DFT results

gaseous Zr(OMe)3(OSiMe3), name: trimethoxo(trimethylsiloxo)zirconium
functional: ωB97X-D3(BJ)
minimum center–ligand bond length r(Zr–O): 1.929 Å
maximum centre-to-ligand Zr–O distance: 1.949 Å
smallest O–Zr–O bond angle: 109 degrees
largest ∠O–Zr–O: 110 degrees

N,N'-dimethylacetamidinate detachment from adsorbed Al(Me-amd)(C2H5)2 on aluminum-terminated NiAl(100), leaving Al(C2H5)2* and Me-amd*, Me-amd: N,N'-dimethylacetamidinate
functional: r2SCAN+rVV10//rev-vdW-DF2
remark: the same calculation in rev-vdW-DF2 missed its lab check
E_TS relative to the gas-phase reactant: -2.66 eV

diamond cubic Si, Sn-Te pair (Sn_Si–Te_Si), in its lowest form at each charge
functional: HSE06
Ω_rel for q = +1 with E_F at the valence-band maximum: 23.2 Å^3
relaxation volume in charge state +1 with the Fermi level at the conduction band minimum: 20.4 Å^3
change in formation energy per unit tensile biaxial strain in the (001) plane for charge state +1 with the Fermi level at the valence band maximum: -179 meV/%
strain sensitivity of the defect formation energy under [110] uniaxial tensile stress, signed minimum over orientations (q = +1, Fermi level at VBM): -100 meV/%
max. dE_f/dε over orientations (uniaxial stress ∥ [110], tensile ε > 0, q = +1, E_F = E_VBM): -67 meV/%

monoclinic ZrO2, substitutional Ag impurity at the Zr site (Ag_Zr), charge 0, spin 1/2, about C1 symmetry, nucleus: Zr with 7 O at 2.06 to 2.25 Å, 4.76 Å from the atom with the most spin
functional: HSE06
remark: a lower, rearranged state exists; the isotropic part lacks core polarization
axial hyperfine parameter b of ⁹¹Zr (defined by A∥ = a + 2b): -0.60 MHz

non-crystalline In–Ga–Zn oxide with [In]:[Ga]:[Zn] = 5:1:6, O atom (bonded to 4 In; 3.55 Å from the defect) at interstitial H (charge +1; as a hydroxyl; nearest metals Ga at 2.4 Å, In at 2.6 Å, Zn at 2.9 Å, In at 3.1 Å and In at 3.2 Å)
functional: r²SCAN
remark: such values missed their lab check; a learned potential made the glass
oxygen-17 quadrupolar coupling C_Q: 3.14 MHz
η (EFG): 0.39

Mo (space group Im-3m, No. 229), Ag_Mo + O_i defect complex, 108-site supercell
functional: r²SCAN
remark: not checked against measurements; the interaction reaches far, so further shells and periodic images may matter
binding energy of the lowest-energy configuration found (positive = attractive): 0.625 eV

hexagonal GaN, B-Fe pair (B_Ga–Fe_Ga), net spin 5 μB at charge 0 and 4 μB at charge -1
functional: DD-r2SCAN + one-dimensional multiphonon theory with HSE06 coupling
remark: other routes probably dominate; such values missed their lab check badly, and real capture can be far faster
direct multiphonon-emission cross section for conduction-band electron capture at 300 K, q = 0: 3e-18 cm²

the gas-phase ligand exchange ZnCl2 + SiH2I2 → ZnClI + SiH2ClI
functional: transition-state theory with Eckart tunneling on r2SCAN-D4//ωB97X-D3(BJ)
remark: not checked against measurements
log10 of the bimolecular rate constant in cm³/(molecule·s) at 100 °C (high-pressure limit): -18.4
log10 of the bimolecular rate constant in cm³/(molecule·s) at 200 °C (high-pressure limit): -17.5
log10 of the bimolecular rate constant in cm³/(molecule·s) at 300 °C (high-pressure limit): -16.8
log10 of the bimolecular rate constant in cm³/(molecule·s) at 400 °C (high-pressure limit): -16.4

alpha-quartz SiO2 (space group P3221, No. 154), substitutional Te impurity at the O site (Te_O), charge +1, spin 1/2, about C1 symmetry, nucleus: O with 2 Si at 1.60 to 1.62 Å, 3.07 Å from the atom with the most spin
functional: HSE06
¹⁷O principal hyperfine coupling constant (smallest in magnitude): -2.33 MHz
principal component of A(¹⁷O) with the second-largest magnitude: -2.61 MHz
¹⁷O HFC principal value A_ii (greatest in magnitude): -12.4 MHz
core contribution to the ¹⁷O Fermi contact term: 2.39 MHz

Ru (space group Fm-3m), Cr on Ru's site at the coherent twin boundary on (111)
functional: RPBE on r2SCAN geometries
remark: not checked against measurements; the reference site may not be converged; this method finds another magnetic state
segregation energy at the site closest to the fault plane (negative = bound): -0.142 eV
segregation energy E_seg on the site near the fault with the lowest r2SCAN energy, which this method does not place lowest, negative when bound: -0.021 eV

cubic ZnS (F-43m) with Cl on 6.25% of the S sites (1.6×10²¹ cm⁻³), periodic array of neutral dopants, at the undoped r2SCAN lattice, no spin-orbit coupling
functional: r²SCAN
remark: not checked against measurements
shift of the valence band maximum on doping, referenced to the host atomic cores: -0.112 eV
unfolded spectral weight of the valence band maximum: 94 %
proportion of the VBM wavefunction residing on Cl: 1.4 %
E_C(doped) − E_C(undoped) with the host cores aligned: -0.151 eV
Bloch spectral weight of the CB edge: 99 %
Cl character of the CBM: 2.8 %

HfO2(-111) (monoclinic, clean surface), band of the torsion of CH3 bonded to N (the 3rd highest in wavenumber of 3 such; one mode per cell) at the reacting site after the step SiMe2(NMe2)2 → SiMe2(NMe2)* + NMe2*, 1.3 nm² cell
functional: r2SCAN+rVV10
remark: not checked against measurements; the product may have lower forms; less sure, as it couples to atoms that were held
integrated IR absorption intensity per cell, polarised along the surface normal: 1.2 km/mol

near-interface dangling-bond defect on a Si atom bonded to three C atoms, in SiO2 on the polar (0001)/(000-1) surfaces of 4H-SiC, 0.8 Å into the 4H-SiC from interface 1, the Si face, (0001), of 4H-SiC against SiO2, total charge 0, reaction: Si-H → bare Si + H on a nearby anion
functional: HISS + transition-state theory with a kT/h prefactor
remark: one path at one site in one model; the same calculation in HSE06 missed its lab check
base-10 logarithm of the zero-point-corrected forward rate in s⁻¹ at 125 °C: -27.8
base-10 logarithm of the zero-point-corrected forward rate in s⁻¹ at 400 °C: -10.9

bixbyite In2O3, substitutional As impurity at the O site (As_O), net spin 1 μB at charge +4 and 0 μB at charge +3
functional: DD-r2SCAN
remark: it has rearranged away from the named sites; one charge is never the lowest (negative U); such values missed their lab check
photon energy of vertical emission on electron capture at charge +4, if radiative: 0.54 eV
vertical photoionisation energy for electron release from charge state +3: 2.59 eV

MoSi2 (space group I4/mmm, No. 139), (001) cleavage through a layer of interstitial O, C11b structure, 2.44 O per nm² or 1 per 4 primitive cells of the plane, neutral cell, cut between atomic planes 1.33 Å apart, with Si outermost on both sides, with O in the crystal before cleaving
functional: r²SCAN
QTAIM atomic charge q(O): -1.66 e
minimum O-Si distance: 1.78 Å
sheet-normal dilatation: 0.15 Å

bare Co(0001), surface Co atom (bonded to 9 Co, and to W of the adsorbate; 0.1 Å below the adsorbate-free surface's top heavy atom) beside reacted WOCl4 (split into Cl3OW (on Co) and Cl (on Co)), coverage 1.19 per nm²
functional: RPBE ΔSCF on r2SCAN+rVV10 geometries
remark: its lab check passed, but had no case like this; its calibration, in a metal, may not carry over; other products may be lower; about the mean of a spin-split line
Co 2p3/2 binding energy (referenced to the Fermi level, calibrated to one measured line): 778.48 eV